DFT results

[PBEsol on r2SCAN+rVV10 geometries] a free-standing (101) film of 6 cation layers cut from tetragonal (P42/nmc) Hf0.5Zr0.5O2, indexed on a 3.6 × 3.6 × 5.2 Å cell, Hf and Zr in alternate planes, bare, doped with 2 La for Hf and 1 O vacancy per 45 Å² cell, dopants in the second cation layer (remark: not checked against measurements; the doped film is only metastable): La dopant formation energy with hexagonal La₂O₃ as source and monoclinic HfO₂ as sink = -0.491 eV per La, vacuum-level step change ΔΔE_vac (doped minus undoped, dopant side minus opposite side) = -1.19 eV
[r2SCAN meta-GGA] cubic NiAl [Pm3̄m, #221], interstitial S diffusion, highest saddle point along the three-dimensional migration path, S adjacent to 2 Ni and 3 Al (remark: rough, from a coarse k-mesh): relaxation volume = 24.2 Å^3
[r2SCAN meta-GGA] InGaZnO₄ (amorphous, low density, 4.75 g/cm³), In atom (bonded to 5 O; to 6 O without the defect; 3.07 Å from the defect) at an O vacancy (charge 0; the missing O was bonded to 2 In and 1 Ga; nearest metals In at 1.5 Å, Ga at 1.9 Å, Zn at 3.0 Å, In at 3.1 Å and Ga at 3.4 Å) (remark: such values missed their lab check, which had only other elements; a learned potential made the glass; includes a lasting rearrangement of the glass): quadrupole coupling constant C_Q of ¹¹⁵In = 254 MHz, η (EFG) = 0.23
[DFT (PBEsol)] adsorbed Zn cluster of size n = 4 on Ru(0001), lowest-lying isomer found, unreacted with the support (remark: the same calculation in r2SCAN+rVV10 missed its lab check; a larger cell may hold a lower, longer shape): energy gain per atom on clustering of isolated adatoms (positive if clustering is favourable) = 0.06 eV, dissociation energy for loss of one atom as an isolated adatom = 0.07 eV, energy per metal atom referenced to the bulk phase of the metal = -0.45 eV, binding energy per atom relative to free atoms (positive = bound) = 2.04 eV, binding energy relative to separate adsorbed clusters of 2 and 2 atoms (positive if bound) = 0.22 eV
[r2SCAN + harmonic transition-state theory] TiAl3 [I4/mmm], C migration by the interstitial mechanism, in the fastest direction, nearly isotropic (remark: not checked against measurements): log₁₀ D (D in m²/s) at 100 °C = -35.3, log₁₀ D (D in m²/s) at 400 °C = -22.1, log₁₀ D (D in m²/s) at 800 °C = -15.8, effective activation energy of diffusivity, −kB d(ln D)/d(1/T), at 400 °C = 2.20 eV, log10 of the diffusion pre-exponential factor D0 (m²/s) at 400 °C = -5.6
[r2SCAN meta-GGA] In-Zn-O in the amorphous phase (In:Zn at. ratio 1:1), O atom (bonded to 2 In and 2 Zn; 3.52 Å from the defect) at interstitial H (charge -1; as a hydroxyl; nearest metals Zn at 2.5 Å, In at 2.6 Å, In at 2.7 Å, Zn at 2.8 Å and In at 2.8 Å) (remark: such values missed their lab check; a learned potential made the glass; it may ionize in a larger cell; metals trap two of the electrons, and in HSE06 such forms are almost never as stable as charge +1; includes a lasting rearrangement of the glass; the sign means little, as η is near 1): oxygen-17 quadrupolar coupling C_Q = 2.87 MHz, η (EFG) = 0.96
[HSE06 on r2SCAN geometries] amorphous oxide with a metal composition of In:Ga:Zn = 4:1:1, In atom (bonded to 5 O and 1 H; to 5 O without the defect; 2.04 Å from the defect) at interstitial H (charge -1; as H on metal; nearest metals In at 1.9 Å, Zn at 2.0 Å, In at 2.0 Å, Ga at 3.2 Å and In at 3.5 Å) (remark: such values missed their lab check, which had only other elements; a learned potential made the glass; usually not the lowest form at this charge): quadrupole coupling constant C_Q of ¹¹⁵In = 127 MHz
[DD-PBE0 on HSE06 geometries] zinc-blende Si₀.₅Ge₀.₅, V_Si-P_Si complex, an ordered alloy, charge 0, spin 1/2, about C1 symmetry, nucleus: Si with 4 Ge at 2.39 to 2.42 Å, 5.91 Å from the atom with the most spin (remark: the ground state is unsure; the isotropic part lacks core polarization): Fermi-contact hyperfine coupling a for silicon-29 = -13.9 MHz, b(²⁹Si) (A∥ = a + 2b) = -4.10 MHz
[HISS] wurtzite AlN [P6₃mc, #186], Hᵢ, total spin moment of 0 μB in the +1 charge state and 1 μB in the 0 charge state, with a metastable structure in the 0 charge state (remark: one charge is never the lowest (negative U); from an extrapolated curve; such values missed their lab check): energy released on relaxing charge state 0 from the equilibrium geometry of charge state +1 to its own = 1.44 eV, Huang–Rhys factor on the q = 0 potential energy surface, starting from the q = +1 structure = 31
[rev-vdW-DF2] the reaction Mo(EtCp)* → Mo(cyclo[C(CH2CH2)CHCHCHCH])* + H* on Mo(110) (remark: this method puts whole depositions too far uphill): reaction energy E_rxn, non-interacting separate adsorbates = -0.45 eV
[HSE06 ΔSCF on r2SCAN+rVV10 geometries] β-Si₃N₄ (0001) facet functionalized with NH₂ at 6.0/nm² and NH at 6.0/nm², surface Si atom (bonded to 3 N, and to O of the adsorbate; 1.4 Å below the adsorbate-free surface's top heavy atom) beside reacted MeCHO (turned into C2H6NO (with NH2 from the slab, on Si)), at a coverage of 0.67/nm² (remark: its lab check passed, but had no case like this; other products may be lower): Si 2p3/2 XPS binding energy referred to the vacuum level of the surface before adsorption and calibrated to a single measured peak = 105.01 eV, XPS chemical shift of Si 2p3/2 from the substrate component = 0.33 eV
[a collision-limit estimate on ωB97M-V//PBE0-D3(BJ)] gas-phase reaction NHI2 → NHI + I (remark: not checked against measurements): log₁₀ of the upper-bound high-pressure-limit rate coefficient in s⁻¹ at 200 °C = 2.3, log₁₀ of the upper-bound high-pressure-limit rate coefficient in s⁻¹ at 300 °C = 4.8, log₁₀ of the upper-bound high-pressure-limit rate coefficient in s⁻¹ at 400 °C = 6.5
[RPBE//rev-vdW-DF2] monoclinic CuAl [C2/m, #12], (100) facet, outer planes as cut: Cu/AlCu/Cu/Al at depths of 0.0/1.1/2.2/2.3 Å, axes: 12.1 × 4.1 × 6.9 Å (remark: not checked against measurements): vacuum work function = 4.2 eV
[r2SCAN-D4//ωB97X-D3(BJ)] the product complex of the gas-phase ligand exchange MoO2I2 + Si2H6 → MoH(O)2I + SiH3SiH2I, singlet (remark: not checked against measurements): H − H(separated reactants) at 298 K = 56.7 kJ/mol
[HSE06 on r2SCAN geometries] amorphous oxide with a metal composition of In:Ga:Zn = 2:2:1, O atom (bonded to 2 In and 1 Ga; to 1 In and 2 Ga without the defect; 1.82 Å from the defect) at interstitial H (charge -1; as a hydroxyl; nearest metals Zn at 2.6 Å, In at 2.7 Å, In at 2.8 Å, In at 3.0 Å and Ga at 3.2 Å) (remark: such values missed their lab check; a learned potential made the glass; metals trap two of the electrons, and in HSE06 such forms are almost never as stable as charge +1; includes a lasting rearrangement of the glass): oxygen-17 quadrupolar coupling C_Q = -2.01 MHz
[PBEsol on r2SCAN+rVV10 geometries] cubic MgO (100) slab model (rock salt, Fm-3m, 8 cation layers, no substrate), under -2% biaxial strain, clean surfaces (remark: not checked against measurements): surface energy per unit area (mean of both faces, relative to the equally strained crystal) = 0.9 J m-2, energy relative to the bulk rock salt (Fm-3m) phase without strain = 146 meV per cation, energy of the equally strained crystal that it was cut from relative to the bulk rock salt (Fm-3m) phase without strain = 27.0 meV per cation, magnitude of the vacuum potential step across the slab = 0.00 eV
[PBEsol on HSE06 geometries] rutile SnO₂ [P4₂/mnm, #136], Fe_Sn, charge -1, spin 5/2, about D2h symmetry, nucleus: Sn with 6 O at 2.03 to 2.08 Å, 3.69 Å from the atom with the most spin, mean of 8 alike: net unpaired spin inside the atomic Voronoi polyhedron = 0.005 electrons
[B2GP-PLYP-D3(BJ)//ωB97X-D3(BJ)] gaseous SnMe3Cl, name: chlorotrimethyltin (remark: not checked against measurements): VIE = 9.90 eV, IE_ad = 9.10 eV, adiabatic electron affinity = 0.12 eV, vertical electron detachment energy of the anion = 1.86 eV
[one-shot HSE06 on r2SCAN+rVV10 orbitals and geometries] slab model of the monoclinic Hf₀.₅Zr₀.₅O₂ (100) surface (P21/c, free-standing, 4 cation layers), alternating Hf/Zr atomic layers, clean surfaces (remark: not checked against measurements): surface energy per unit area (mean of both faces) = 1.7 J m-2, relative energy ΔE referenced to monoclinic P21/c bulk = 732.7 meV per cation
[transition-state theory on HSE06-D3(BJ)//r2SCAN+rVV10] a-HfO₂ with a surface OH coverage of 6.7 per nm², reaction O-H* + Hf(NEtMe)4 → O-Hf(NEtMe)3* + HNEtMe (Hf(NEtMe)4 = tetrakis(ethylmethylamido)hafnium) at a full inhibitor layer of acetic acid (bound by AcOH + OH* → C2H3O2* + H2O; 6.7 per nm²), less one molecule per cell,, surface cell area 1.19 nm², p = 10 Pa (remark: not checked against measurements; a surface atom is drawn up, over an unknown barrier; crowded by its periodic images; from a constrained structure, not a true saddle; one patch of a glass that a learned potential made; the separated products may be too high; the true top may be higher; with estimated vibrations): log10 of net reaction events per site per second at 150 °C, disregarding competing reactions = -9.5, log10 of net reaction events per site per second at 250 °C, disregarding competing reactions = -9.1, log10 of net reaction events per site per second at 350 °C, disregarding competing reactions = -8.8
[BEEF-vdW on rescaled rev-vdW-DF2 geometries] one C atom filling a single Ti vacancy 0.2 Å beneath the Si/Ti-terminated (0001) facet of Ti₅Si₃, C displaced from the lattice site after relaxation (remark: the same calculation in rev-vdW-DF2 missed its lab check on pure metals): E_sub (C from CH₄(g) − 2 H₂(g), Ti to Ti(s)) = 1.70 eV, solute segregation energy (zero at the corresponding site 5.1 Å deep, negative where this site is more stable) = -1.87 eV
[ωB97M-V//ωB97X-D3(BJ)] gas-phase reaction Hf(CH3)2Cp2 + cyclo[OSiH2OSiH2] → Hf(OSiH2OSiH2CH3)(CH3)Cp2, second reactant: a molecular model of a siloxane ring of two Si; surface modeled: silica: Eckart tunnelling correction κ for the highest-energy TS at 100 °C = 1, Eckart tunnelling correction κ for the highest-energy TS at 200 °C = 1, Eckart tunnelling correction κ for the highest-energy TS at 300 °C = 1, Eckart tunnelling correction κ for the highest-energy TS at 400 °C = 1
[scalar-relativistic r2SCAN] isolated neutral Be–Ti atom pair, minimum-energy electronic state among those found: HOMO eigenvalue at an interatomic distance of 0.07 Å = -3.41 eV, HOMO eigenvalue at an interatomic distance of 0.1 Å = -3.97 eV, HOMO eigenvalue at an interatomic distance of 0.125 Å = -3.37 eV, HOMO eigenvalue at an interatomic distance of 0.15 Å = -2.77 eV, HOMO eigenvalue at an interatomic distance of 0.2 Å = -2.29 eV, HOMO eigenvalue at an interatomic distance of 0.25 Å = -2.20 eV
[r2SCAN meta-GGA] amorphous oxide with a metal composition of In:Ga:Zn = 4:2:3, O atom (bonded to 2 In, 1 Ga and 1 Zn; 2.23 Å from the defect) at an O vacancy holding two H (charge +2; as one H on metal and a hydroxyl; the missing O was bonded to 2 In and 2 Ga; nearest metals Ga at 1.8 Å, Ga at 2.2 Å, In at 2.4 Å, In at 2.5 Å and Zn at 3.5 Å) (remark: not checked against measurements; a learned potential made the glass; without the cell's charged background, about 0.2 eV higher per unit of positive charge; with the core hole its sign may differ): initial-state O 1s binding energy relative to the average for oxygen in the defect-free film = 0.74 eV, change in the atom's initial-state O 1s binding energy on introducing the defect = 0.61 eV
[r2SCAN ΔSCF on r2SCAN+rVV10 geometries] Si(100)-(2×1), with one Cl on each dimer atom, N atom (in N2, which has no bond to the surface; bonded to N; one of 2 alike) of reacted N2O (split into N2 (with no bond to the surface) and O (on Si)), coverage 0.85 per nm² (remark: not checked against measurements; other products may be lower): initial-state part of the N 1s XPS chemical shift relative to nitrogen bonded to one neighboring nitrogen in N₂O vapor = 0.15 eV
[HSE06 (partly with r2SCAN force constants) + T-matrix and Boltzmann transport] 3C-SiC, Ca_Si, 300 K, defect conc. 1E20/cm3, q = +1, 3 unpaired e⁻, relaxation-time approx., excl. free-carrier scattering (remark: the same calculation in r2SCAN missed its lab check on dopants that give free carriers; the defect's scattering is probably a little low; leaves out scattering by the defect's spin or reorientation; may not be converged in the phonon mesh; from a small supercell, whose images affect the defect strongly): phonon frequency at 50% thermal conductivity accumulation = 5.8 THz, phonon MFP Λ at κ_cum/κL = 50% = 160 nm
[r2SCAN meta-GGA] wurtzite GaN with Be on 12.5% of the cation sites and Ti on 12.5% of the cation sites, stress-free, one quasi-random Ga36Be6Ti6N48 cell, single domain (remark: not checked against measurements): stiffness coefficient C11 = 336 GPa, stiffness coefficient C12 = 132 GPa, stiffness coefficient C13 = 108 GPa, stiffness coefficient C33 = 330 GPa, stiffness coefficient C44 = 92 GPa
[r2SCAN+rVV10] adsorbed W cluster of size n = 5 on Rh(111), lowest-lying isomer found, unreacted with the support (remark: this method missed its lab check; rests on an intact structure that is metastable against reacting with the surface; the slab's magnetism may be an artefact): energy gain per atom on clustering of isolated adatoms (positive if clustering is favourable) = 0.43 eV, dissociation energy for loss of one atom as an isolated adatom = 0.73 eV, energy per metal atom referenced to the bulk phase of the metal = 1.55 eV, binding energy per atom relative to free atoms (positive = bound) = 6.80 eV, binding energy relative to separate adsorbed clusters of 3 and 2 atoms (positive if bound) = 1.49 eV
[r2SCAN meta-GGA] B-doped wurtzite AlN with B on 16.7% of cation sites, confined to alternate (0001) planes, Al₄₀B₈N₄₈ periodic cell, no epitaxial constraint, relaxed lattice (remark: the same calculation in r2SCAN+rVV10 missed its lab check): electromechanical coupling coefficient k_t² = 6.1 %
[r2SCAN on r2SCAN+rVV10 geometries] unsupported 7-cation-layer ZrO₂ (100) slab cleaved from the tetragonal P42/nmc phase, indices based on a 3.6 × 3.6 × 5.2 Å unit cell, bare surfaces (remark: not checked against measurements): surface energy per unit area (mean of both faces) = 1.5 J m-2, relative energy ΔE referenced to monoclinic P21/c bulk = 578.6 meV per cation, parent bulk phase energy with the monoclinic (P21/c) bulk set to zero = 79.8 meV per cation, magnitude of the vacuum potential step across the slab = 0.01 eV
[PBEsol ΔSCF on HSE06 geometries] amorphous Al₂O₃/amorphous In₃GaZn₂O₈ heterostructure, O atom (bonded to 1 H at 1.00 Å and 2 Al at 1.80 to 1.83 Å; bonded to the added H; 2.0 Å into the amorphous Al2O3 from the interface) at an O vacancy with added 2 H (charge +4; 0.3 Å into the amorphous In3GaZn2O8 from the interface) in a stack (remark: atoms' shifts narrowly missed their lab check; one small model of the interface; includes a wider rearrangement of the stack; the passivant doesn't stay bonded at the defect; a lower structure may be missing; includes this model's interface dipole): oxygen 1s binding energy minus its average over the interior of the amorphous In₃GaZn₂O₈ lacking the defect = 3.08 eV, initial-state part of ΔEB(O 1s) w.r.t. the mean EB of interior sites in amorphous In₃GaZn₂O₈ with the defect absent = 1.31 eV, core-hole screening part of the oxygen 1s XPS peak shift from the mean position inside the defect-free amorphous In₃GaZn₂O₈ layer = 1.77 eV
[transition-state theory on rev-vdW-DF2//r2SCAN+rVV10] a-TiO₂ with a surface OH coverage of 4.1 per nm², reaction HfCp2Cl2 → Hf(C5H5)2Cl* + Cl* (HfCp2Cl2 = dichlorobis(cyclopentadienyl)hafnium), surface cell area 1.46 nm², p = 10 Pa (remark: this method missed its lab check on sticking probabilities; one patch of a glass that a learned potential made; the product can fall back, so it assumes a further step that takes 1 s): log10 of net reaction events per site per second at 150 °C, disregarding competing reactions = -1.8, log10 of net reaction events per site per second at 250 °C, disregarding competing reactions = -4.3, log10 of net reaction events per site per second at 350 °C, disregarding competing reactions = -6.0, log10 of net reaction events per site per second at 450 °C, disregarding competing reactions = -7.2